We ran r2SCAN on the (100) surface of Nb4N5 [I4/m] (10.2 Å film) and found that its surface energy is 1.94 J/m².